Formula & Case & Theory & Remark & Core-level Hf 4f7/2 binding energy (from the vacuum level of the adsorbate-free surface, calibrated to one measured line) [eV] \\
\hline
SiO$_2$(101) (α-cristobalite, single SiOH: 4.9 nm⁻²) & Hf atom (in C12H15HfS; bonded to 10 C and S, and to O of the surface) of the adsorbed product of the step O-Hf(MeCp)2(OMe)* + H2S → O-Hf(MeCp)2(SH)* + MeOH (earlier: Hf(MeCp)2Me(OMe) binds at O-H and loses Me as CH4), coverage 0.61 per nm² & PBEsol ΔSCF on r²SCAN+rVV10 geometries & its lab check passed, but had no case like this; its calibration, in a metal, may not carry over; the product may have lower forms; less sure for a transition metal in a compound & 21.44 \\
aminated m-HfO$_2$(001) (3.8 μ-NH$_2$ nm⁻², 3.8 μ-OH nm⁻²) & surface Hf atom (bonded to 6 O, and to O of the adsorbate; 1.6 Å below the adsorbate-free surface's top heavy atom) beside reacted acetylacetone (enol) (split into C5H7O2 (on Hf) and H (on N)), coverage 0.95 per nm² & HSE06 ΔSCF on r²SCAN+rVV10 geometries & its lab check passed, but had no case like this; the surface is metastable, as it has a lower form; its calibration, in a metal, may not carry over; other products may be lower; less sure for a transition metal in a compound & 20.86 \\
Si(100)-(2×1) with two H atoms per dimer, one at each end & Hf atom (bonded to 4 Cl and H) of intact adsorbed HfCl4, coverage 0.85 per nm² & r²SCAN ΔSCF on r²SCAN+rVV10 geometries & its lab check passed, but had no case like this; its calibration, in a metal, may not carry over; less sure, as electrons probably drifted into a level that the hole pulls down; less sure for a transition metal in a compound & 22.47 \\